DFT results

Compound	Case	Theory	Remark	Shift of the vacuum level from the unmodified surface, relative to the potential deep in the slab [eV]
rearranged form of fluorinated β-Ga2O3(010), with terminal F and bridging F, after replacing 1.5 O per nm² by 2 F each	1.37 nm² cell	HSE06//r2SCAN+rVV10	-	-0.26
Si(111) terminated with 1 ML H (one per top Si atom) and carrying an extra 5.2 H/nm²	1.15 nm² cell	HSE06//r2SCAN+rVV10	a rebuilt layer, which a real surface needn't reach; r2SCAN+rVV10 missed its lab check on level shifts	0.09
HCl/In2O3(111) (bixbyite phase, coverage 5.1 nm⁻², clean starting surface)	1.78 nm² cell	HSE06//r2SCAN+rVV10	a rebuilt layer, which a real surface needn't reach	0.63
β-Si3N4(0001) with 6.0 OH and 6.0 NH per nm², after replacing 4.0 OH per nm² by Cl	1.50 nm² cell	r2SCAN+rVV10	the starting surface has a lower form	-0.15
OH-terminated a-SiO2 with 1.4 HCl/nm² adsorbed (rearranged structure)	1.45 nm² cell	RPBE//r2SCAN+rVV10	a rebuilt layer, which a real surface needn't reach; one patch of a glass that a learned potential made	0.66
initially bare monoclinic HfO2(-111), after replacing 10.7 O per nm² by 2 F each	1.31 nm² cell	HSE06//r2SCAN+rVV10	a rebuilt layer, which a real surface needn't reach	2.21
initially bare wurtzite ZnO(10-10), after replacing 1.5 O per nm² by S	1.34 nm² cell	r2SCAN+rVV10	-	0.24
initially bare amorphous InGaZnO4, after adsorbing 12.0 HF per nm²	1.16 nm² cell	r2SCAN+rVV10	a rebuilt layer, which a real surface needn't reach; one patch of a glass that a learned potential made	0.92
AlN(10-10) surface carrying 19.4 adsorbed fluorine atoms per nm², with no adsorbates beforehand	0.93 nm² cell	r2SCAN+rVV10	a rebuilt layer, which a real surface needn't reach	2.28
initially bare (110)-oriented rutile TiO2 after a surface uptake of 5.2 × 10¹⁴ HBr/cm²	1.15 nm² cell	HSE06//r2SCAN+rVV10	its electronic state is in doubt; sensitive to the slab's thickness	-0.11
initially clean a-Al2O3 after O → 2 Cl exchange at 2.7 O sites per nm²	1.11 nm² cell	HSE06//r2SCAN+rVV10	a rebuilt layer, which a real surface needn't reach; one patch of a glass that a learned potential made	0.75
1L MoS2, adsorbed oxygen at an areal density of 11.5 atoms/nm²	1.40 nm² cell	RPBE//r2SCAN+rVV10	a rebuilt layer, which a real surface needn't reach	1.19
hydroxylated bixbyite Y2O3(111), with 3.1 bridging OH per nm², after replacing 0.5 OH per nm² by Cl	1.94 nm² cell	r2SCAN+rVV10	-	0.34
initially bare ZrO2(-111) (monoclinic phase) + 6.8 HF/nm² adsorbed	1.33 nm² cell	r2SCAN+rVV10	a rebuilt layer, which a real surface needn't reach	0.57
initially bare Si0.5Ge0.5(100), with buckled dimers (p(2×2)), after adsorbing 0.8 HF per nm²	1.23 nm² cell	RPBE//r2SCAN+rVV10	one random arrangement of the alloy; r2SCAN+rVV10 missed its lab check on level shifts	0.12
hydroxylated MgO(111), with 13.1 bridging OH per nm², after adsorbing 8.7 HF per nm²	0.92 nm² cell	rev-vdW-DF2//r2SCAN+rVV10	a rebuilt layer, which a real surface needn't reach	3.21